Simulation summary

Task: estimate the r2SCAN result for CsNaTlPO4 (I-4).
Answer: mean atomic volume 17.6 Å³/atom

Q: What does HSE06 give for monoclinic magnesium zinc hafnium oxide (MgZnHfO4) (Cm)?
A: The calculated VBM–CBM gap is 4.91 eV.

Task: estimate the r2SCAN result for orthorhombic intermetallic CoPd2Ni5 (Cmmm).
Answer: net magnetization 0.79 μB/atom

Q: What does PBEsol+DMFT give for VTaSi (I4/mmm)?
A: The max. long-lived d moment (PM state) is 0.628 Bohr magnetons, the max. instantaneous d moment is 2.025 Bohr magnetons and the QP mass enhancement is 1.501.

Task: estimate the r2SCAN result for cubic sodium silver rhodium chloride (Na2AgRhCl6) (Fm-3m).
Answer: electron band mass 0.46 m₀

Q: What does PBEsol give for tetragonal indium scandium aluminum nitride (In2ScAl2N5) (I-4m2)?
A: The harmonic average of the effective mass of holes over crystal directions is 0.860 m₀.

Q: What does r2SCAN give for tetragonal Cu3CS4 (I-42m) (under uniaxial strain of +1% in the [001] direction, other dimensions fixed) (remark: doubtful: the average over energy may be far from the value at the Fermi level itself, and can even change the other way)?
A: The N(E) within ~0.2 eV of E_F is 0.633 states/eV per atom.

Task: estimate the HSE12 result for cubic rubidium calcium mercury fluoride (Rb2CaHgF6) (Fm-3m).
Answer: calculated VBM–CBM gap 5.84 eV

Task: estimate the HSE06 result for rhombohedral HgGa4As4S (R3m) (-2.4% (10-10) biaxial strain).
Answer: mean atomic volume 22.6 Å³/atom

Task: estimate the r2SCAN result for tetragonal Ba5Bi2OSe (P4/mmm).
Answer: elastic constant C13 19.31 GPa, elastic constant C33 65.29 GPa, elastic constant C44 17.76 GPa, Poisson's ratio ν_H in the Hill approximation 0.251, v_L (polycrystal) 3.292 km s⁻¹ and transverse acoustic velocity v_T in polycrystalline form 1.899 km s⁻¹

Q: What does AM05 give for rhombohedral strontium titanium bismuth oxide (Sr2TiBiO6) (R-3)?
A: The N(E) within ~0.2 eV of E_F is 0.240 states/eV per atom.

Task: estimate the PET-OMat-S (machine-learned potential) result for Ru6Sn5P (Immm).
Answer: incompressibility 169 GPa

Task: estimate the r2SCAN result for orthorhombic intermetallic BaNiPb2 (Cmcm) (under uniaxial strain of +1% in the [100] direction, other dimensions fixed).
Answer: N(E) within ~0.2 eV of E_F 0.651 states/eV per atom, E_strained − E_unstrained 0.611 meV atom⁻¹ and uniaxial normal stress (compression negative) 0.670 GPa

Task: estimate the r2SCAN result for TaMoIr2Co4 (Amm2).
Answer: mean atomic volume 12.9 Å³/atom

Q: What does vdW-DF3-opt1 give for rhombohedral lanthanum lead iodide (La2PbI2) (R-3m) (+0.5% (001) biaxial strain) (remark: doubtful: the gap is so narrow that the bands may be inverted)?
A: The electron band mass is 0.32 m₀.

Q: What does LDA give for rhombohedral cesium indium bismuth iodide (Cs2InBiI6) (R3) (remark: doubtful; without LO-TO splitting)?
A: The highest phonon wavenumber at q = 0 (without LO–TO splitting) is 117 1/cm.

Task: estimate the rev-vdW-DF2 result for cubic BaSrZrTiO6 (F-43m) (+3% strain applied along the [001] axis).
Answer: calculated minimum direct energy gap 2.197 eV

Q: What does HSE06+D3 give for 3R-indium monoselenide (-1.2% (10-10) biaxial strain)?
A: The mean atomic volume is 29.5 Å³/atom.

Q: What does RPA@r2SCAN give for W2SSe3 (P3m1)?
A: The ΔH_f is -0.72 eV atom⁻¹.

Q: What does r2SCAN give for Pb2SnSiSb4 (I-4) (at 4.5 GPa)?
A: The lattice parameter a is 8.168 Å, the unit-cell parameter c is 6.324 Å, the mass density is 8.251 g/cm³, the ⟨d_NN⟩ is 2.874 Å, the d_min(Sb–first shell) is 2.749 Å and the largest Sb–ligand distance in the first coordination shell is 3.193 Å.

Task: estimate the PBEsol result for MgAgP (P4/nmm).
Answer: mean atomic volume 17.3 Å³/atom

Q: What does HSE06+D3(BJ) give for triclinic C5H6N2O5 (P-1) (-2.4% (001) biaxial strain)?
A: The calculated VBM–CBM gap is 3.53 eV.

Task: estimate the PBEsol result for U2Fe3Si (P63/mmc).
Answer: mass density 13.67 g/cm³, ⟨d_NN⟩ 2.467 Å, lattice parameter a 5.074 Å, unit-cell parameter c 7.320 Å and average nearest-neighbor distance at the 6-coordinate Si site 2.351 Å
Experiment gives it a = 5.145, c = 7.717 Å (MgZn2 type).

Task: estimate the DD-r2SCANH result for RbKZnSe (F-43m).
Answer: calculated VBM–CBM gap 2.86 eV